Ni2MnSi (Fm-3m) by r²SCAN -> average volume per atom 11.4 Å3/atom
half-Heusler MgLiP, +1% [110] uniaxial strain, lateral dimensions fixed by PBEsol (remark: without LO-TO splitting) -> highest optical phonon frequency at Γ 346 1/cm